## wurtzite AlP, uniaxially strained by +3% along [11̄00]
GW (G0W0 from PBE) results
calculated smallest direct gap: 2.908 eV
measured: unstrained AlP (F-43m): smallest direct gap = 3.62 eV

## PdPtSbPb (space group P3m1, No. 156)
PBEsol results
formation energy per atom: -0.35 eV/atom

## ordered Zn₂Sn₀.₅Si₀.₅O₄ (space group I4̄, No. 82), with the lattice vectors of Zn₄GeSiO₈
PBEsol results
electron band mass: 0.26 m_e

## Ni₂Co₃Si₁₀ (space group Immm, No. 71)
MACE-MPA-0 (machine-learned potential) results
average volume per atom: 13.1 Å^3/atom

## HfW2TiSi4 (space group Pm), +0.5% biaxial strain in the (001) plane
SevenNet-0 (machine-learned potential) results
strain energy: 0.212 meV/atom
⟨σ∥⟩ (tension positive): 0.469 GPa

## ordered ZnSe₀.₅Te₀.₅ (space group C2/m, No. 12)
LDA results
electronic density of states near the Fermi level (within about 0.2 eV): 0.280 states/eV per atom

## GaIn₅P₆ (space group P3m1, No. 156), uniaxially strained by +1.5% along [0001]
PET-OMat-S+D3(BJ) (machine-learned potential) results
average volume per atom: 24.9 Å^3/atom

## Ag2Cu3NiSn2 (space group Pm), +3% uniaxial strain along [001]
PBEsol results
first-shell Ag bond distance (max.): 3.035 Å
average strain perpendicular to the loading direction: -1.177 %